First-principles data

* BiBr3 (No. 58): r2SCAN+D4 smallest energy separation to the next band among states near the valence band maximum 0.17 eV, minimum eigenvalue of the hole effective-mass tensor 0.86 m0, hole effective mass in the heaviest direction 3.45 m0, VB1–VB2 splitting at the VBM 0.39 eV, mean effective mass m* of the heavier charge carrier 1.31 m0, electron–hole mass asymmetry (larger mean mass divided by smaller) 1.55